Simulation summary

6.25 cat.% Si-doped tetragonal ZrO2 (P42/nmc), dopants filling adjacent cation planes in turn normal to the polar-phase c axis (Zr30Si2O64 supercell, zero stress) was studied in r2SCAN+rVV10 (remark: not checked against measurements), where its average ion-clamped dielectric constant ε_∞ equals 5.00.
P42/nmc tetragonal ZrO2:N (3.12% of anion sites) with charge-compensating V_O (1.56% of O sites) (Zr32O61N2 supercell in its lowest-energy orientation, clamped to the 0% biaxially strained (111) plane of the polar phase) was studied in r2SCAN+rVV10 (remark: not checked against measurements), where its average ion-clamped dielectric constant ε_∞ equals 5.21.
Within LDA, tetragonal (P42/nmc) Hf0.25Zr0.75O2 doped with 3.12 at.% Ce (cation basis) (fully relaxed Zr24Hf7CeO64 supercell, one special quasi-random structure) (remark: not checked against measurements) is found to have an average ion-clamped dielectric constant ε_∞ of 5.60.
tetragonal (P42/nmc) ZrO2 with Al on 6.25% of the cation sites, compensating vacancies on 1.56% of the O sites and uncompensated vacancies on 3.12% of the O sites (stress-free, one quasi-random Zr30Al2O61 cell) was studied in HSE06 (remark: not checked against measurements), where its average ion-clamped dielectric constant ε_∞ equals 4.98.
Within LDA, Pca2₁ HfO2 with 6.25% Fe on cation sites, compensated by vacancies on 1.56% of O sites (fully relaxed Hf30Fe2O63 supercell, one special quasi-random structure) (remark: not checked against measurements) is found to have an average ion-clamped dielectric constant ε_∞ of 5.36.
Within r2SCAN+rVV10, Hf0.5Zr0.5O2 in the tetragonal P42/nmc phase with 12.5% lanthanum and 12.5% tantalum substitution on the cation sublattice (fully relaxed Hf12Zr12La4Ta4O64 supercell, one special quasi-random structure) (remark: not checked against measurements; the tetragonal cell is distorted, and is tetragonal only on average; the atoms moved further after the cell was relaxed, which leaves some stress) is found to have an average ion-clamped dielectric constant ε_∞ of 4.93.
Within GGA-PBEsol, tetragonal (P42/nmc) Hf0.5Zr0.5O2 with Si on 6.25% of the cation sites (clamped to the polar phase's (001) plane at -2% biaxial strain, in its own lowest orientation, one quasi-random Hf15Zr15Si2O64 cell) (remark: not checked against measurements; the tetragonal cell is distorted, and is tetragonal only on average) is found to have an average ion-clamped dielectric constant ε_∞ of 5.17.
Pca2₁ ZrO2 with 9.38% Zn on cation sites, compensated by vacancies on 4.69% of O sites (fully relaxed Zr29Zn3O61 supercell, one special quasi-random structure) was studied in r²SCAN (remark: not checked against measurements), where its average ion-clamped dielectric constant ε_∞ equals 4.89.
Within r2SCAN+rVV10, the P21/c monoclinic phase of Hf0.5Zr0.5O2 with Ho dopants at 6.25% of cation sites and charge-neutralizing O vacancies at 1.56% of sites (fully relaxed Hf15Zr15Ho2O63 supercell, one special quasi-random structure) (remark: not checked against measurements) is found to have an average ion-clamped dielectric constant ε_∞ of 4.65.
Within r2SCAN+rVV10, zinc and molybdenum co-doped ZrO2, monoclinic P21/c polymorph, 3.12% and 3.12% of cation sites respectively (fully relaxed Zr30ZnMoO64 supercell, one special quasi-random structure) (remark: not checked against measurements) is found to have an average ion-clamped dielectric constant ε_∞ of 5.01.
Within r²SCAN, the P21/c monoclinic phase of HfO2 with Yb dopants at 18.8% of cation sites and charge-neutralizing O vacancies at 4.69% of sites (fully relaxed Hf26Yb6O61 supercell, one special quasi-random structure) (remark: not checked against measurements) is found to have an average ion-clamped dielectric constant ε_∞ of 4.35.
Within r²SCAN, tetragonal (P42/nmc) HfO2 with La on 3.12% of the cation sites and F on 1.56% of the anion sites (stress-free, one quasi-random Hf31LaO63F cell) (remark: not checked against measurements; the tetragonal cell is distorted, and is tetragonal only on average) is found to have an average ion-clamped dielectric constant ε_∞ of 4.65.